r²SCAN+rVV10 gives orthorhombic RbDy<sub>2</sub>CuSe<sub>4</sub> (Cmcm, orthorhombic) an electron DOS effective mass of 0.86 m_e, a N<sub>c</sub> at 300 K of 2e+19 cm⁻³, a gap to the next-higher conduction band of 0.00 eV, a m<sub>h</sub> of 0.71 m_e, a m<sub>h</sub>* (DOS) of 0.85 m_e and a N<sub>V</sub> (300 K) of 2e+19 cm⁻³.
r²SCAN predicts that LiSiBS4 (I-4) has an electron DOS effective mass of 0.49 m_e, a N<sub>c</sub> at 300 K of 8.7e+18 cm⁻³, a gap to the next-higher conduction band of 1.48 eV, a m<sub>h</sub> of 1.0 m_e, a m<sub>h</sub>* (DOS) of 1.0 m_e and a N<sub>V</sub> (300 K) of 2.5e+19 cm⁻³.
r²SCAN predicts that orthorhombic BiF<sub>3</sub> (Pnma, orthorhombic) has an electron DOS effective mass of 13 m_e, a N<sub>c</sub> at 300 K of 1.1e+21 cm⁻³, a gap to the next-higher conduction band of 0.00 eV, a m<sub>h</sub> of 4.0 m_e, a m<sub>h</sub>* (DOS) of 9.2 m_e and a N<sub>V</sub> (300 K) of 7e+20 cm⁻³.
r²SCAN+rVV10 gives LaPtSb (F-43m) an electron DOS effective mass of 0.042 m_e, a N<sub>c</sub> at 300 K of 2.2e+17 cm⁻³, a gap to the next-higher conduction band of 0.82 eV, a m<sub>h</sub> of 0.26 m_e, a m<sub>h</sub>* (DOS) of 0.76 m_e and a N<sub>V</sub> (300 K) of 1.7e+19 cm⁻³.